First-principles data

| Crystal | Space group | Functional | Result |
|---|---|---|---|
| MnRh2Pt3 intermetallic | C2/c | r²SCAN | mean Bader basin volume (Mn) 9.8 Å³; mean Bader basin volume (Rh) 13.9 Å³; mean Bader basin volume (Pt) 16.6 Å³ |
| K3Np2VSe6 | C2/m | r²SCAN+rVV10 | mean Bader basin volume (K) 21.2 Å³; mean Bader basin volume (Np) 21.3 Å³; mean Bader basin volume (V) 13.1 Å³; mean Bader basin volume (Se) 35.9 Å³ |
| Ca4CdO5 (calcium cadmium oxide) | C2/m | r²SCAN | mean Bader basin volume (Ca) 11.4 Å³; mean Bader basin volume (Cd) 15.1 Å³; mean Bader basin volume (O) 15.0 Å³ |
| Ag3RuF7 (silver ruthenium fluoride) | Cm | r²SCAN | mean Bader basin volume (Ag) 18.7 Å³; mean Bader basin volume (Ru) 10.8 Å³; mean Bader basin volume (F) 12.1 Å³ |
| ThBiSb | P4/nmm | r²SCAN+rVV10 | mean Bader basin volume (Th) 24.5 Å³; mean Bader basin volume (Bi) 30.9 Å³; mean Bader basin volume (Sb) 36.7 Å³ |
| MnFeF4 (manganese iron fluoride) | P21/c | r²SCAN+U | mean Bader basin volume (Mn) 10.1 Å³; mean Bader basin volume (Fe) 9.9 Å³; mean Bader basin volume (F) 14.1 Å³ |
| FePd2Pt8 | C2/m | r²SCAN | mean Bader basin volume (Fe) 9.3 Å³; mean Bader basin volume (Pd) 14.0 Å³; mean Bader basin volume (Pt) 16.0 Å³ |
| Ba12Ag6In | Im-3 | r²SCAN | mean Bader basin volume (Ba) 39.0 Å³; mean Bader basin volume (Ag) 41.5 Å³; mean Bader basin volume (In) 71.3 Å³ |
| SrCo2As2O8 | P-1 | r²SCAN+U | mean Bader basin volume (Sr) 17.3 Å³; mean Bader basin volume (Co) 9.8 Å³; mean Bader basin volume (As) 7.6 Å³; mean Bader basin volume (O) 14.4 Å³ |
| YCoIn2 intermetallic | Cmcm | r²SCAN | mean Bader basin volume (Y) 17.0 Å³; mean Bader basin volume (Co) 18.1 Å³; mean Bader basin volume (In) 24.7 Å³ |
| V3P4S12 | C2 | r²SCAN+rVV10 | mean Bader basin volume (V) 10.4 Å³; mean Bader basin volume (P) 10.9 Å³; mean Bader basin volume (S) 25.7 Å³ |
| La2Ir12P7 (lanthanum iridium phosphide) | P-6 | r²SCAN | mean Bader basin volume (La) 17.6 Å³; mean Bader basin volume (Ir) 16.7 Å³; mean Bader basin volume (P) 12.2 Å³ |
| ZrNb | Pmmn | r²SCAN | mean Bader basin volume (Zr) 20.0 Å³; mean Bader basin volume (Nb) 21.2 Å³ |
| ZnPt2Se3 (zinc platinum selenide) | P-3m1 | r²SCAN | mean Bader basin volume (Zn) 15.1 Å³; mean Bader basin volume (Pt) 19.6 Å³; mean Bader basin volume (Se) 21.5 Å³ |
| NbVWMo2 | P21/m | r²SCAN | mean Bader basin volume (Nb) 14.9 Å³; mean Bader basin volume (V) 11.2 Å³; mean Bader basin volume (W) 18.5 Å³; mean Bader basin volume (Mo) 16.8 Å³ |
| Sc3FeIn3Ge2 (scandium iron indium germanide) | P-62m | r²SCAN | mean Bader basin volume (Sc) 12.5 Å³; mean Bader basin volume (Fe) 17.7 Å³; mean Bader basin volume (In) 22.3 Å³; mean Bader basin volume (Ge) 27.3 Å³ |
| K3Cu2MgF9 (potassium copper magnesium fluoride) | Pmmm | r²SCAN+U | mean Bader basin volume (K) 17.2 Å³; mean Bader basin volume (Cu) 8.5 Å³; mean Bader basin volume (Mg) 4.4 Å³; mean Bader basin volume (F) 13.4 Å³ |
| Ta3AlB8 (tantalum aluminum boride) | P6/mmm | r²SCAN | mean Bader basin volume (Ta) 11.5 Å³; mean Bader basin volume (Al) 4.3 Å³; mean Bader basin volume (B) 8.6 Å³ |
| TaAcON2 | P1 | r²SCAN | mean Bader basin volume (Ac) 20.6 Å³; mean Bader basin volume (Ta) 9.6 Å³; mean Bader basin volume (O) 12.5 Å³; mean Bader basin volume (N) 13.5 Å³ |
| Sc6In2C (scandium indium carbide) | Fm-3m | r²SCAN | mean Bader basin volume (Sc) 13.7 Å³; mean Bader basin volume (In) 41.1 Å³; mean Bader basin volume (C) 17.5 Å³ |
| Nb2Ti4C3Sb3 | C2/c | r²SCAN | mean Bader basin volume (Ti) 9.6 Å³; mean Bader basin volume (Nb) 13.6 Å³; mean Bader basin volume (C) 13.5 Å³; mean Bader basin volume (Sb) 25.7 Å³ |
| Ca2Ni6P3 (calcium nickel phosphide) | P-62m | r²SCAN | mean Bader basin volume (Ca) 11.8 Å³; mean Bader basin volume (Ni) 13.0 Å³; mean Bader basin volume (P) 17.5 Å³ |
| CaLaMgIn intermetallic | F-43m | r²SCAN | mean Bader basin volume (Ca) 16.2 Å³; mean Bader basin volume (La) 29.7 Å³; mean Bader basin volume (Mg) 28.4 Å³; mean Bader basin volume (In) 46.0 Å³ |
| CaPtZn intermetallic | Pnma | r²SCAN | mean Bader basin volume (Ca) 13.3 Å³; mean Bader basin volume (Pt) 29.6 Å³; mean Bader basin volume (Zn) 16.0 Å³ |
| YSc4Se6 (yttrium scandium selenide) | Cmcm | r²SCAN | mean Bader basin volume (Y) 15.5 Å³; mean Bader basin volume (Sc) 11.3 Å³; mean Bader basin volume (Se) 30.3 Å³ |
| Ba8Rh2O (barium rhodium oxide) | C2/m | r²SCAN+rVV10 | mean Bader basin volume (Ba) 47.3 Å³; mean Bader basin volume (Rh) 40.1 Å³; mean Bader basin volume (O) 18.1 Å³ |
| In3Te (indium telluride) | Imm2 | r²SCAN+rVV10 | mean Bader basin volume (In) 26.6 Å³; mean Bader basin volume (Te) 35.5 Å³ |
| MnSbSe2Br | Pnma | r²SCAN+rVV10 | mean Bader basin volume (Mn) 12.4 Å³; mean Bader basin volume (Sb) 23.7 Å³; mean Bader basin volume (Se) 28.7 Å³; mean Bader basin volume (Br) 32.3 Å³ |
| MgAg2Au9 intermetallic | P4/mmm | r²SCAN | mean Bader basin volume (Mg) 5.5 Å³; mean Bader basin volume (Ag) 15.2 Å³; mean Bader basin volume (Au) 19.2 Å³ |
| Mg24Zr5 intermetallic | I-43m | r²SCAN | mean Bader basin volume (Mg) 16.1 Å³; mean Bader basin volume (Zr) 47.3 Å³ |
| Ba3B2O6 | C2/m | r²SCAN | mean Bader basin volume (Ba) 24.0 Å³; mean Bader basin volume (B) 1.7 Å³; mean Bader basin volume (O) 16.2 Å³ |
| NaSnCO7P | P21/m | r²SCAN | mean Bader basin volume (Na) 10.0 Å³; mean Bader basin volume (Sn) 10.0 Å³; mean Bader basin volume (C) 3.4 Å³; mean Bader basin volume (P) 2.7 Å³; mean Bader basin volume (O) 16.8 Å³ |